compound & symmetry & theory & single-crystal elastic constant C13 [GPa] & single-crystal elastic constant C33 [GPa] & single-crystal elastic constant C44 [GPa] & polycrystalline Poisson's ratio ν (Hill average) & longitudinal acoustic velocity (polycrystalline average) [km s⁻¹] & S-wave velocity of the polycrystalline material [km s⁻¹] \\
\hline
trigonal NaLiBe2Sb2 & P-3m1 & DFT-PBEsol & 13.23 & 45.55 & 12.42 & 0.239 & 4.147 & 2.429 \\